Calculated properties

Within DFT (r2SCAN), Mo4AlRb5O16 (P1, No. 1) is found to have a nearest neighbours (Mo–O) of 1.70 Å, a nearest neighbours (Al–O) of 1.73 Å and a nearest neighbours (Rb–O) of 2.71 Å. Al16Co3La4 (P4/mmm, No. 123) was studied in DFT (r2SCAN), where its permittivity at 633 nm (ε1) equals 7.5 and its permittivity at 633 nm (ε2) equals 26. C4H2CdN2O2 (C2/c, No. 15) was studied in r2SCAN+rVV10, where its nearest neighbours (C–H) equals 1.08 Å, its nearest neighbours (C–O) equals 1.29 Å, its nearest neighbours (C–N) equals 1.33 Å and its nearest neighbours (Cd–N) equals 2.26 Å. Within DFT (r2SCAN), LaCm4N5 (I4, No. 79) is found to have a states at the Fermi level of 0.031 per eV per atom. Eu2Li (I4/mmm, No. 139) was studied in DFT (r2SCAN), where its field gradient Vzz (Li) equals 0.02 ×10²¹ V/m², its field gradient Vzz (Eu) equals 2.30 ×10²¹ V/m², its field gradient's asymmetry (Eu) equals 0.00, its quadrupole coupling size (Eu) equals 50.3 MHz and its highest NQR line (Eu) equals 15.1 MHz. Within DFT (r2SCAN), NpMg3Rb2F12 (R-3m, No. 166) is found to have an electron density of states mass of 26 m_e, an effective density of conduction states at 300 K of 3.2e+21 per cm³, a distance to the next conduction band of its spin of 0.72 eV, a distance to the conduction bottom of the other spin of 1.14 eV, a hole density of states mass of 39 m_e and an effective density of valence states at 300 K of 6.1e+21 per cm³. BaRhAgSb2 (P4/nmm) was studied in hybrid DFT (HSE06), where its calculated band gap equals 0.0 eV. Within hybrid DFT (HSE06), CoSr3ON2 (P4/mmm, No. 123) is found to have a calculated band gap of 2.2 eV. RuCo3La2P4 (P-4m2, No. 115) was studied in DFT (r2SCAN), where its unscreened plasma energy of free electrons equals 3.40 eV, its least unscreened plasma energy over polarisations equals 1.80 eV, its lowest plasmon equals 18.09 eV, its sunlight absorbed by an opaque piece equals 49 %, its daylight through a 10 nm film equals 27 % and its width of hyperbolic range equals 0.00 eV. MoDyO4F (P2_1/c, No. 14) was studied in DFT (r2SCAN) (remark: 4f levels left out), where its gap slope with pressure equals 4.8 meV/GPa, its calculated gap slope with log volume equals -0.45 eV, its calculated least direct gap slope with log volume equals -0.43 eV and its hydrostatic bulk modulus equals 93.7 GPa. Within DFT (r2SCAN), Al2Pt3Ca (P6/mmm, No. 191) is found to have an energy of formation of -1.1 eV per atom. Mo6WV (Cmmm, No. 65) was studied in DFT (r2SCAN), where its field gradient Vzz (V) equals -0.09 ×10²¹ V/m², its field gradient's asymmetry (V) equals 0.80, its quadrupole coupling size (V) equals 0.116 MHz, its highest NQR line (V) equals 0.023 MHz, its field gradient Vzz (W) equals -1.67 ×10²¹ V/m² and its field gradient's asymmetry (W) equals 0.25.